DFT results

YZnIn in P63/mmc was studied in r²SCAN, where its cell volume per atom equals 22.6 Å3/atom.